Within PBE+D3(BJ), a thin film exposing the (110) face of BiGa (approx. thickness 11 Å, Sb instead of the outermost Bi) (remark: doubtful: the gap is so narrow that the bands may be crossed or inverted) is found to have a calculated smallest valence-to-conduction band gap at the same k-point of 0.126 eV. Within PBE, the (11-20) surface of In5PAs4 (R3m) (4.3 Å film) is found to have a conduction band minimum below the vacuum level of 3.44 eV. Within rev-vdW-DF2, a sheet of CrGaS2Br2 (Pmm2) (2 layers) (remark: doubtful) is found to have an ionization potential (IP) of 6.07 eV. Within PBE, a neutral Sc vacancy in In$_{3}$ScN$_{4}$ (Pm$\bar{3}$m) (32-atom supercell, referenced to the pure elements) (remark: doubtful: it includes the strain energy of another functional's geometry) is found to have a defect formation enthalpy ΔH$_{f}$ of 8.53 eV. TiZr$_{2}$Pb$_{2}$BaO$_{9}$ (P3m1) was studied in MACE-MPA-0+D3(BJ) (machine-learned potential), where its ΔH$_{f}$ equals -2.86 eV per atom. The (11-20) surface of Hf4N3 (R3m) (6.4 Å film) was studied in r²SCAN, where its vacuum work function equals 3.58 eV. A thin film exposing the (001) face of PtCo (parent-cubic {311} orientation, thickness of about 9 Å, with replacement of the outermost platinum by nickel) was studied in LDA, where its net magnetization equals 1.14 Bohr magnetons per atom. The (010) facet of NbTiSi$_{4}$ (Amm2) (5.3-Å-thick slab) was studied in RPBE (remark: doubtful: it includes the strain energy of another functional's geometry), where its surface energy γ equals 1.75 J/m2. PtIr (Pmmn) was studied in PBEsol, where its volume per atom equals 14.5 Å3/atom. A 2D form of 2H-WSSe (2-layer-thick film) was studied in LDA, where its CBM effective mass equals 0.58 m0. The (101) surface of FeMn (P4/mmm) (15.8 Å film) was studied in LDA (remark: doubtful), where its D(E) averaged from about 0.2 eV below to about 0.2 eV above E$_{F}$ equals 1.440 states/eV per atom. Within PW91, ZrMoS3Te (P3m1) (remark: doubtful) is found to have a D(E) averaged from about 0.4 eV below to about 0.4 eV above E$_{F}$ of 0.466 states/eV per atom. Within revTPSS, As-site P in In$_{3}$AsSb$_{2}$ (P$\bar{3}$m1) (1 in every 4 substituted) (remark: doubtful) is found to have a D(E) averaged from about 0.4 eV below to about 0.4 eV above E$_{F}$ of 0.466 states/eV per atom. Within PBE, Ta$_{2}$O$_{5}$ (Pmmn) is found to have a unit-cell parameter a of 3.864 Å, a lattice parameter b of 13.11 Å, a c-axis lattice parameter of 3.909 Å, a density of 7.414 g cm⁻³, a mean nearest-neighbour (NN) spacing of 1.912 Å and a minimum distance between any two atoms of 1.866 Å. In the lab, Ta2O5 (phase not stated) shows a density of 8.2 g/cm³ (printed as specific gravity). Within HSE06@PBE, the (11$\bar{2}$0) facet of ZnCdSSe (P3m1) (6.0-Å-thick slab) is found to have a conduction band minimum below the vacuum level of 3.55 eV. A neutral Ge vacancy in In$_{2}$Ge$_{2}$O$_{7}$ (Fd$\bar{3}$m) (supercell size: 44 atoms) was studied in r²SCAN, where its average nearest-neighbor outward relaxation at the defect site equals 0.193 Å and its maximum change in position of a host atom equals 0.312 Å.